{"formula": "Pb₃P₂Se₆", "sg": "P-3, trigonal", "xc": "r2SCAN meta-GGA", "heat of formation [eV atom⁻¹]": -0.38}
{"formula": "nickel platinum silicide Ni₃PtSi₄", "sg": "Pm, monoclinic", "xc": "r2SCAN meta-GGA", "heat of formation [eV atom⁻¹]": -0.53}
{"formula": "BaTiO3", "sg": "C2221", "xc": "optB88-vdW", "remark": "doubtful: it includes the strain energy of another functional's geometry", "heat of formation [eV atom⁻¹]": -3.57, "observed": "BaTiO3 (P4mm): formation enthalpy = -394.8 kcal/mol"}
{"formula": "palladium nickel sulfide PdNi₄S₈", "sg": "F-43m, cubic", "xc": "DFT (PBEsol)", "heat of formation [eV atom⁻¹]": -0.37}
{"formula": "hafnium tantalum niobium carbide HfTaNb₂C₄", "sg": "R3m, rhombohedral", "xc": "TM", "remark": "doubtful: it includes the strain energy of another functional's geometry", "heat of formation [eV atom⁻¹]": -0.80}
{"formula": "hafnium tin platinum selenide HfSn₂PtSe₈", "sg": "Cm, monoclinic", "case": "2D sheet, 1 layer", "xc": "rev-vdW-DF2", "heat of formation [eV atom⁻¹]": -0.49}
{"formula": "Ag₂HgSnS₃Te", "sg": "Cm, monoclinic", "xc": "BEEF-vdW", "remark": "doubtful: it includes the strain energy of another functional's geometry", "heat of formation [eV atom⁻¹]": -0.19}
{"formula": "Ni-Au-Cu-Sn compound Ni₂AuCuSn₄", "sg": "P-3m1, trigonal", "xc": "HSE06 hybrid DFT", "remark": "doubtful: it includes the strain energy of another functional's geometry", "heat of formation [eV atom⁻¹]": -0.20}
{"formula": "Al₃GaSb₂As₂", "sg": "Cmm2, orthorhombic", "xc": "PET-MAD-S 1.6 (machine-learned potential)", "heat of formation [eV atom⁻¹]": -0.38}
{"formula": "magnesium manganese fluoride MgMnF₄", "sg": "C2/c, monoclinic", "xc": "r2SCAN+rVV10", "remark": "doubtful: it includes the strain energy of another functional's geometry", "heat of formation [eV atom⁻¹]": -3.37}
{"formula": "La6Ru6ZnCd2", "sg": "Immm", "xc": "BEEF-vdW", "remark": "doubtful: it includes the strain energy of another functional's geometry", "heat of formation [eV atom⁻¹]": -0.24}
{"formula": "B₇N₄P₃", "sg": "Cm, monoclinic", "xc": "rVV10", "heat of formation [eV atom⁻¹]": -0.43}